Calculated properties

r²SCAN+rVV10 gives a shorted capacitor of wurtzite Al0.67Sc0.33N (0001) between Pt(111) electrodes (8 cation planes thick, ordered alloy with zigzag chains of the rarer cation, fcc Pt strained to fit the film, abrupt single-domain model, with Mo in place of the metal of the electrode's first plane at its top interface, polarized away from the top interface, at the interface that the polarization points away from) (remark: not checked against measurements; an electrode reconstructed) a Sc(film)–Mo(electrode) contacts per unit interface area of 14.5 per nm², a minimum distance between Sc in the film and Mo in the electrode of 2.69 Å and an average Sc–Mo contact length (Sc in the film, Mo in the electrode) of 3.18 Å.